We ran r2SCAN molecular dynamics on one impact of a neutral 25 eV Ne atom on monolayer MoS2 (θ = 0°, trajectory passing 1.44 Å from one outermost S and 1.89 Å from a second outermost S, substrate at 0 K) (remark: one trajectory, not a mean) and found that its smallest projectile–Mo internuclear distance during the collision is 1.73 angstrom, its smallest projectile–S internuclear distance during the collision is 1.67 angstrom, its largest kinetic energy acquired by a recoiling S atom of the target is 2.34 eV and its largest kinetic energy acquired by a recoiling Mo atom of the target is 2.14 eV.